compound & symmetry & system & method & remark & result \\
\hline
MgIrLi2 & I4/mmm, no. 139 & - & LAK & doubtful: the k-mesh, or the interpolation on it, may be too coarse & average DOS within approximately ±0.2 eV of the Fermi level 0.483 states/eV per atom; mean magnitude of the group velocity on the Fermi surface 4.458 10⁵ m/s \\
CoPtNi2Si4 & I4mm, no. 107 & I4mm ordering, 20% unlike pairs & DFT (r2SCAN) & - & density 8.365 g/cm³; average nearest-neighbour interatomic distance 2.310 Å \\